First-principles data

Formula & Case & Method & Remark & out-of-plane electric field E_z inside the film (negative if antiparallel to P) [MV/cm] \\
\hline
a shorted capacitor of polar (Pca21) Hf0.5Zr0.5O2 (001) between O-ended RuO2(100) electrodes & 8 cation planes thick, ordered alloy, rutile RuO2 strained to fit the film, abrupt single-domain model, polarization counted from cubic fluorite, with 1/2 N added for each outermost cation at its top interface, polarized toward the top interface & TASK on r2SCAN+rVV10 geometries & not checked against measurements; sensitive to spin & -2.2 \\
metal-ferroelectric-metal stack of (001)-oriented P4mm BaTiO3 and Pt(001) electrodes at zero bias & 17 cation planes thick, ending in BaO, at -3% biaxial strain, fcc Pt strained to fit the film, abrupt single-domain model & LDA on r2SCAN+rVV10 geometries & not checked against measurements & 0.7 \\
(001)-oriented polar orthorhombic ZrO2 film (space group Pca2_1) between two short-circuited WSi2(110) electrodes & 8 cation planes thick, tetragonal WSi2 strained to fit the film, abrupt single-domain model, polarization counted from cubic fluorite & PBEsol on r2SCAN+rVV10 geometries & not checked against measurements; the electrode is strained by up to 7.2% & 5.7 \\
shorted metal/Al0.67Sc0.33N/metal structure ((0001)-oriented wurtzite film, Ru(0001) electrodes) & 8 cation planes thick, ordered alloy with zigzag chains of the rarer cation, hcp Ru strained to fit the film, abrupt single-domain model, with 2/3 N added for each outermost cation at its top interface, polarized toward the top interface & TASK on r2SCAN+rVV10 geometries & not checked against measurements & 4.1 \\